DFT results

## alpha-Al2O3 (R-3c), Ga on Al's site next to Ge on Al's site, charge -1, atom: Ga with 6 O at 1.95 to 2.00 Å, part of the defect
r2SCAN ΔSCF results
remark: such values missed their lab check, which had only other elements
core-level Ga 2p binding-energy shift (relative to Ga on Al's site at charge 0): -0.71 eV
initial-state part of the Ga 2p shift (relative to Ga on Al's site at charge 0): -0.70 eV
final-state (screening) part of the Ga 2p shift (relative to Ga on Al's site at charge 0): -0.01 eV

## SiO2 on the polar planes of GaN, Ga atom (bonded to 1 F at 1.77 Å and 3 N at 1.93 to 1.96 Å; bonded to the added F; 0.8 Å into the GaN from the interface at the Ga face (0001) of GaN) at an O vacancy with added 2 F (charge 0; 0.9 Å into the amorphous SiO2 from the interface at the Ga face (0001) of GaN) in a stack
PBEsol ΔSCF on HSE06 geometries results
remark: atoms' shifts narrowly missed their lab check; one small model of the interface
core-level Ga 2p binding-energy shift (relative to the mean line inside the GaN without the defect): -0.04 eV
initial-state part of the Ga 2p shift (relative to the mean line inside the GaN without the defect): -0.45 eV
final-state (screening) part of the Ga 2p shift (relative to the mean line inside the GaN without the defect): 0.41 eV

## a-In–Ga–Zn–O with cation ratio In:Ga:Zn = 1:4:1, Ga atom (neighbours O at 1.84, 1.85, 1.90, 1.94 and 2.03 Å; nearest metal Zn at 2.98 Å; 2.53 Å from the defect) at interstitial H (charge +1; as a hydroxyl; nearest metals Zn at 2.4 Å, Ga at 2.5 Å, Ga at 2.5 Å, In at 2.7 Å and In at 2.8 Å)
r2SCAN ΔSCF results
remark: not checked against measurements; a learned potential made the glass; without the cell's charged background, about 0.2 eV higher per unit of positive charge
core-level Ga 2p binding-energy shift (relative to its element's mean in the defect-free film): -0.27 eV

## a-GaZnO (Ga:Zn = 2:1), Ga atom (neighbours O at 1.83, 1.83 and 1.86 Å; H at 1.63 Å; nearest metal Zn at 3.07 Å; 1.63 Å from the defect) at interstitial H (charge -1; as H on metal; nearest metals Ga at 1.6 Å, Zn at 1.8 Å, Ga at 3.0 Å, Ga at 3.1 Å and Ga at 3.2 Å)
r2SCAN ΔSCF results
remark: not checked against measurements; a learned potential made the glass; usually not the lowest form at this charge; includes a lasting rearrangement of the glass; without the cell's charged background, about 0.2 eV higher per unit of positive charge
core-level Ga 2p binding-energy shift (relative to its element's mean in the defect-free film): 0.05 eV

## a-In–Ga–Zn–O with cation ratio In:Ga:Zn = 2:3:1, Ga atom (with a share of the trapped electrons; neighbours O at 1.86, 1.88 and 1.94 Å; nearest metal In at 3.07 Å; 1.67 Å from the defect) at an O vacancy (charge 0; the missing O was bonded to 2 In and 2 Ga; nearest metals Ga at 1.7 Å, In at 1.9 Å, Ga at 2.6 Å, In at 2.7 Å and Ga at 3.6 Å)
LAK ΔSCF on r2SCAN geometries results
remark: not checked against measurements; a learned potential made the glass
core-level Ga 2p binding-energy shift (relative to its element's mean in the defect-free film): -1.11 eV

## a-In–Ga–Zn–O with cation ratio In:Ga:Zn = 2:1:1, nearest metal to an H on metal at interstitial H (charge -1)
r2SCAN ΔSCF results
remark: not checked against measurements; a learned potential made the glass; without the cell's charged background, about 0.2 eV higher per unit of positive charge; some sites include a lasting rearrangement of the glass; most sites probably have a lower form
core-level Ga 2p binding-energy shift (relative to its element's mean in the defect-free film, mean over 8 sites where that is Ga): -0.13 eV
core-level Ga 2p binding-energy shift (relative to its element's mean in the defect-free film, lowest of 8 sites where that is Ga): -0.83 eV
core-level Ga 2p binding-energy shift (relative to its element's mean in the defect-free film, highest of 8 sites where that is Ga): 0.28 eV

## HfO4Zr (Pc, no. 7), Al-Ga pair (AlZr–GaHf), polar orthorhombic phase, Hf and Zr in alternate (001) planes, charge -2, atom: Ga with 5 O at 1.90 to 2.13 Å, part of the defect
PBEsol ΔSCF on r2SCAN geometries results
remark: such values missed their lab check, which had only other elements
core-level Ga 2p binding-energy shift (relative to Ga on Hf's site at charge -1): -0.06 eV

## amorphous Ga-Zn oxide (Ga:Zn = 5:1), Ga atom (neighbours O at 1.81, 1.83, 1.90 and 1.93 Å; nearest metal Ga at 2.74 Å; 2.48 Å from the defect) at interstitial H (charge +1; as a hydroxyl; nearest metals Ga at 2.5 Å, Ga at 2.5 Å, Ga at 2.8 Å, Zn at 3.1 Å and Zn at 3.3 Å)
r2SCAN ΔSCF results
remark: not checked against measurements; a learned potential made the glass; without the cell's charged background, about 0.2 eV higher per unit of positive charge
core-level Ga 2p binding-energy shift (relative to its element's mean in the defect-free film): 0.64 eV

## a-GaZnO (Ga:Zn = 1:5), Ga atom (neighbours O at 1.84, 1.86, 1.88 and 1.88 Å; nearest metal Zn at 2.95 Å), quenched structure 4, no defects
LAK ΔSCF on r2SCAN geometries results
remark: not checked against measurements; a learned potential made the glass
core-level Ga 2p binding-energy shift (relative to its element's mean in the defect-free film): 0.18 eV

## amorphous In-Ga-Zn oxide (In:Ga:Zn = 1:3:6), Ga atom (with a share of the trapped electrons; neighbours O at 1.84, 1.85 and 1.86 Å; nearest metal Ga at 2.43 Å; 1.61 Å from the defect) at an O vacancy (charge 0; the missing O was bonded to 2 Ga and 1 Zn; nearest metals Ga at 1.5 Å, Ga at 1.6 Å, Zn at 2.4 Å, Ga at 3.3 Å and Zn at 3.5 Å)
r2SCAN ΔSCF results
remark: not checked against measurements; a learned potential made the glass
core-level Ga 2p binding-energy shift (relative to its element's mean in the defect-free film): -0.59 eV

## GaN, In-Ga pair (In(Ga)–Ga(i)), charge +1, atom: Ga with 3 N at 1.90 to 2.13 Å and 5 Ga at 2.24 to 2.64 Å, part of the defect
HSE06 ΔSCF on r2SCAN geometries results
remark: such values missed their lab check, which had only other elements
core-level Ga 2p binding-energy shift (relative to the perfect crystal): 0.46 eV

## a-In–Ga–Zn–O with cation ratio In:Ga:Zn = 2:1:2, Ga atom (neighbours O at 1.83, 1.94 and 1.95 Å; H at 1.55 Å; nearest metal Ga at 3.09 Å; 1.55 Å from the defect) at interstitial H (charge -1; as H on metal; nearest metals Ga at 1.6 Å, Ga at 1.9 Å, Zn at 3.1 Å, In at 3.1 Å and Ga at 3.4 Å)
LAK ΔSCF on r2SCAN geometries results
remark: not checked against measurements; a learned potential made the glass; usually not the lowest form at this charge; includes a lasting rearrangement of the glass; without the cell's charged background, about 0.2 eV higher per unit of positive charge
core-level Ga 2p binding-energy shift (relative to its element's mean in the defect-free film): 0.13 eV

## a-InGaO (In:Ga = 2:1), Ga atom (neighbours O at 1.83, 1.86, 1.86, 2.02 and 2.34 Å; nearest metal In at 3.11 Å; 3.08 Å from the defect) at interstitial H (charge +1; as a hydroxyl; nearest metals Ga at 2.4 Å, In at 2.6 Å, Ga at 2.8 Å, Ga at 2.9 Å and In at 3.0 Å)
r2SCAN ΔSCF results
remark: not checked against measurements; a learned potential made the glass; without the cell's charged background, about 0.2 eV higher per unit of positive charge
core-level Ga 2p binding-energy shift (relative to its element's mean in the defect-free film): 0.23 eV

## MgO (Fm-3m), Ga on Mg's site next to interstitial H, charge -2, atom: Ga with 1 H at 1.69 Å, 6 O at 2.32 to 2.46 Å and 7 Mg at 2.83 to 2.98 Å, part of the defect
PBEsol ΔSCF on r2SCAN geometries results
remark: such values missed their lab check, which had only other elements
core-level Ga 2p binding-energy shift (relative to Ga on Mg's site at charge +1): -3.43 eV

## a-InGaO (In:Ga = 1:2), Ga atom (neighbours O at 1.89, 1.96, 2.00 and 2.01 Å; H at 1.63 Å; nearest metal Ga at 2.96 Å; 1.63 Å from the defect) at interstitial H (charge -1; as H on metal; nearest metals Ga at 1.6 Å, Ga at 1.8 Å, Ga at 2.9 Å, Ga at 3.1 Å and In at 3.2 Å)
LAK ΔSCF on r2SCAN geometries results
remark: not checked against measurements; a learned potential made the glass; usually not the lowest form at this charge; includes a lasting rearrangement of the glass; without the cell's charged background, about 0.2 eV higher per unit of positive charge
core-level Ga 2p binding-energy shift (relative to its element's mean in the defect-free film): -0.14 eV

## amorphous Al2O3 film on amorphous InGaZnO4, Ga atom (bonded to 4 O at 1.80 to 1.91 Å; 4.6 Å from the defect's centre; 4.5 Å into the amorphous InGaZnO4 from the interface) at an O vacancy with added H (charge +3; 1.6 Å into the amorphous InGaZnO4 from the interface) in a stack
HSE06 ΔSCF results
remark: atoms' shifts narrowly missed their lab check; one small model of the interface; includes a wider rearrangement of the stack; an unsure alignment; atoms move off their sites; the passivant doesn't stay bonded at the defect
core-level Ga 2p binding-energy shift (relative to the same atom without the defect): 0.77 eV

## a-GaZnO (Ga:Zn = 1:1), Ga atom (neighbours O at 1.85, 1.87 and 1.91 Å; H at 1.55 Å; nearest metal Ga at 3.09 Å; 1.55 Å from the defect) at interstitial H (charge -1; as H on metal; nearest metals Ga at 1.6 Å, Ga at 2.5 Å, Zn at 2.7 Å, Ga at 2.8 Å and Zn at 3.0 Å)
r2SCAN ΔSCF results
remark: not checked against measurements; a learned potential made the glass; usually not the lowest form at this charge; includes a lasting rearrangement of the glass; without the cell's charged background, about 0.2 eV higher per unit of positive charge
core-level Ga 2p binding-energy shift (relative to its element's mean in the defect-free film): -0.17 eV

## a-In–Ga–Zn–O with cation ratio In:Ga:Zn = 1:2:1, Ga atom (neighbours O at 1.84, 1.85, 1.87 and 1.90 Å; nearest metal Ga at 2.80 Å; 1.93 Å from the defect) at an O vacancy (charge +2; the missing O was bonded to 2 Ga and 1 Zn; nearest metals Ga at 1.9 Å, Zn at 2.3 Å, Ga at 2.6 Å, Zn at 3.2 Å and Zn at 3.2 Å)
HSE06 ΔSCF on r2SCAN geometries results
remark: not checked against measurements; a learned potential made the glass; without the cell's charged background, about 0.2 eV higher per unit of positive charge
core-level Ga 2p binding-energy shift (relative to its element's mean in the defect-free film): 0.89 eV

## a-In–Ga–Zn–O with cation ratio In:Ga:Zn = 1:3:2, Ga atom (with a share of the trapped electrons; neighbours O at 1.87, 1.94 and 1.98 Å; nearest metal In at 2.69 Å; 2.42 Å from the defect) at interstitial H (charge -1; as a hydroxyl; nearest metals Ga at 2.4 Å, Ga at 2.7 Å, Ga at 2.7 Å, Zn at 2.7 Å and Zn at 2.7 Å)
LAK ΔSCF on r2SCAN geometries results
remark: not checked against measurements; a learned potential made the glass; metals trap two of the electrons, and in HSE06 such forms are almost never as stable as charge +1; includes a lasting rearrangement of the glass; without the cell's charged background, about 0.2 eV higher per unit of positive charge
core-level Ga 2p binding-energy shift (relative to its element's mean in the defect-free film): -0.09 eV

## SiO2 on the polar planes of Al0.25Ga0.75N, Ga atom (bonded to 3 N at 1.91 to 2.00 Å and 1 O at 1.94 Å; bonded to the added O; 1.2 Å into the Al0.25Ga0.75N from the interface at the N face (000-1) of Al0.25Ga0.75N) at an N dangling bond (backed by two Al and one Ga) with O in place of the N (charge 0; 1.0 Å into the Al0.25Ga0.75N from the interface at the N face (000-1) of Al0.25Ga0.75N) in a stack
HSE06 ΔSCF results
remark: atoms' shifts narrowly missed their lab check; one small model of the interface
core-level Ga 2p binding-energy shift (relative to the same atom without the defect): 0.37 eV

## amorphous In-Ga-Zn oxide (In:Ga:Zn = 1:1:2), Ga atom (neighbours O at 1.79, 1.85, 1.86 and 1.90 Å; nearest metal In at 2.99 Å; 2.53 Å from the defect) at interstitial H (charge +1; as a hydroxyl; nearest metals Ga at 2.5 Å, In at 2.7 Å, Zn at 2.7 Å, Zn at 2.7 Å and Zn at 2.9 Å)
r2SCAN ΔSCF results
remark: not checked against measurements; a learned potential made the glass; without the cell's charged background, about 0.2 eV higher per unit of positive charge
core-level Ga 2p binding-energy shift (relative to its element's mean in the defect-free film): 0.41 eV

## amorphous Al2O3 on amorphous InGa3Zn2O8, Ga atom (bonded to 3 O at 2.00 to 2.21 Å; 1.8 Å from the defect's centre; 0.9 Å into the amorphous Al2O3 from the interface) at an O vacancy (charge 0; 1.9 Å into the amorphous Al2O3 from the interface) in a stack
HSE06 ΔSCF results
remark: atoms' shifts narrowly missed their lab check; one small model of the interface
core-level Ga 2p binding-energy shift (relative to the same atom without the defect): -0.93 eV

## amorphous HfO2 film on amorphous In3GaZn2O8, Ga atom (bonded to 4 O at 1.79 to 1.94 Å; 2.4 Å from the defect's centre; 1.1 Å into the amorphous In3GaZn2O8 from the interface) at an O vacancy (charge +2; 0.5 Å into the amorphous In3GaZn2O8 from the interface) in a stack
HSE06 ΔSCF results
remark: atoms' shifts narrowly missed their lab check; one small model of the interface; includes a wider rearrangement of the stack
core-level Ga 2p binding-energy shift (relative to the mean line inside the amorphous In3GaZn2O8 without the defect): 0.51 eV

## a-In–Ga–Zn–O with cation ratio In:Ga:Zn = 5:1:6, random atom, defect-free
LAK ΔSCF on r2SCAN geometries results
remark: not checked against measurements; a learned potential made the glass
core-level Ga 2p binding-energy shift (relative to its element's mean in the defect-free film, mean over 14 sites): -0.02 eV
core-level Ga 2p binding-energy shift (relative to its element's mean in the defect-free film, lowest of 14 sites): -0.35 eV
core-level Ga 2p binding-energy shift (relative to its element's mean in the defect-free film, highest of 14 sites): 0.40 eV
scatter (1σ) of the core-level Ga 2p binding-energy shift (over 14 sites): 0.20 eV
core-level Ga 2p binding-energy shift (relative to its element's mean in the defect-free film, mean over the 9 sites where it's bonded to 4 O): 0.00 eV
core-level Ga 2p binding-energy shift (relative to its element's mean in the defect-free film, mean over the 5 sites where it's bonded to 5 O): -0.07 eV

## a-InGaO (In:Ga = 1:1), nearest metal to an H on metal at interstitial H (charge -1)
HSE06 ΔSCF on r2SCAN geometries results
remark: not checked against measurements; a learned potential made the glass; without the cell's charged background, about 0.2 eV higher per unit of positive charge; some sites include a lasting rearrangement of the glass; most sites probably have a lower form
core-level Ga 2p binding-energy shift (relative to its element's mean in the defect-free film, mean over 20 sites where that is Ga): -0.32 eV
core-level Ga 2p binding-energy shift (relative to its element's mean in the defect-free film, lowest of 20 sites where that is Ga): -0.69 eV
core-level Ga 2p binding-energy shift (relative to its element's mean in the defect-free film, highest of 20 sites where that is Ga): 0.16 eV
core-level Ga 2p binding-energy shift (relative to its element's mean in the defect-free film, mean over the 7 sites where it's bonded to 3 O and 1 H): -0.21 eV
core-level Ga 2p binding-energy shift (relative to its element's mean in the defect-free film, mean over the 12 sites where it's bonded to 4 O and 1 H): -0.38 eV
core-level In 3d binding-energy shift (relative to its element's mean in the defect-free film, mean over 12 sites where that is In): -0.27 eV

## epitaxial Al0.25Ga0.75N on GaN(0001) with no misfit strain relaxation, Ga atom (bonded to 1 H at 1.83 Å and 4 N at 1.97 to 2.02 Å; bonded to the added H; 3.5 Å into the GaN from the interface at the Ga face (0001) of GaN) at interstitial H (charge -1; 2.9 Å into the GaN from the interface at the Ga face (0001) of GaN) in a stack
r2SCAN ΔSCF on HSE06 geometries results
remark: atoms' shifts narrowly missed their lab check; one small model of the interface; the alloy is an ordered stand-in
core-level Ga 2p binding-energy shift (relative to the mean line inside the GaN without the defect): -0.67 eV

## beta-Ga2O3, Be-vacancy pair (BeGa–VO), charge +1, on the O site with 3 Ga at 1.84 to 1.94 Å and the Ga site with 4 O at 1.84 to 1.87 Å, atom: Ga with 5 O at 1.89 to 2.02 Å, 2.2 Å from the defect
r2SCAN ΔSCF results
remark: such values missed their lab check, which had only other elements
core-level Ga 2p binding-energy shift (relative to the same site in the perfect crystal): 0.86 eV
core-level Ga 2p binding-energy shift (relative to the mean over Ga's sites in the perfect crystal): 0.82 eV
initial-state part of the Ga 2p shift (relative to the same site in the perfect crystal): 0.93 eV
final-state (screening) part of the Ga 2p shift (relative to the same site in the perfect crystal): -0.07 eV

## a-InGaO (In:Ga = 1:5), Ga atom (with a share of the trapped electrons; neighbours O at 1.84, 1.91 and 1.97 Å; nearest metal Ga at 2.43 Å; 1.39 Å from the defect) at an O vacancy with one H 2.9 Å away (charge -1; as H on metal; the missing O was bonded to 4 Ga; the metals nearest to the vacant site are Ga at 1.4 Å, Ga at 1.5 Å, Ga at 2.4 Å, Ga at 3.5 Å and Ga at 3.8 Å)
HSE06 ΔSCF on r2SCAN geometries results
remark: not checked against measurements; a learned potential made the glass; metals trap two of the electrons, and in HSE06 such forms are almost never as stable as charge +1; without the cell's charged background, about 0.2 eV higher per unit of positive charge
core-level Ga 2p binding-energy shift (relative to its element's mean in the defect-free film): -0.72 eV

## amorphous In-Ga-Zn oxide (In:Ga:Zn = 4:1:1), Ga atom (with a share of the trapped electrons; neighbours O at 1.86, 1.88 and 2.00 Å; nearest metal Zn at 2.44 Å; 4.07 Å from the defect) at interstitial H (charge -1; as a hydroxyl; nearest metals Zn at 2.4 Å, In at 2.7 Å, In at 3.1 Å, Ga at 3.1 Å and Ga at 3.2 Å)
HSE06 ΔSCF on r2SCAN geometries results
remark: not checked against measurements; a learned potential made the glass; it may ionize in a larger cell; metals trap two of the electrons, and in HSE06 such forms are almost never as stable as charge +1; includes a lasting rearrangement of the glass; without the cell's charged background, about 0.2 eV higher per unit of positive charge
core-level Ga 2p binding-energy shift (relative to its element's mean in the defect-free film): -0.99 eV

## zinc-blende GaP (F-43m), Au on Ga's site, charge -2, atom: Ga with 4 P at 2.31 to 2.38 Å, 3.8 Å from the defect
r2SCAN ΔSCF results
remark: such values missed their lab check, which had only other elements; one k-point can split like atoms by about 0.3 eV
core-level Ga 2p binding-energy shift (relative to the perfect crystal): -0.71 eV
initial-state part of the Ga 2p shift (relative to the perfect crystal): -0.68 eV
final-state (screening) part of the Ga 2p shift (relative to the perfect crystal): -0.03 eV

## 4H-CSi, Ga-S pair (GaSi–SC), 4H polytype, charge +1, on the Si site with 4 C at 1.89 to 1.90 Å and the C site with 4 Si at 1.89 Å, atom: Ga with 3 C at 1.94 to 1.95 Å and 1 S at 2.27 Å, part of the defect
PBEsol ΔSCF on r2SCAN geometries results
remark: such values missed their lab check, which had only other elements
core-level Ga 2p binding-energy shift (relative to Ga on Si's site at charge -1): 1.35 eV

## amorphous In-Ga-Zn oxide (In:Ga:Zn = 10:1:1), Ga atom (with a share of the trapped electrons; neighbours O at 1.88, 1.89 and 1.89 Å; nearest metal In at 2.75 Å; 1.5 Å from the defect) at an O vacancy (charge 0; the missing O was bonded to 2 In and 1 Ga; nearest metals Ga at 1.5 Å, In at 1.6 Å, In at 2.3 Å, In at 3.2 Å and In at 3.5 Å)
LAK ΔSCF on r2SCAN geometries results
remark: not checked against measurements; a learned potential made the glass
core-level Ga 2p binding-energy shift (relative to its element's mean in the defect-free film): 0.02 eV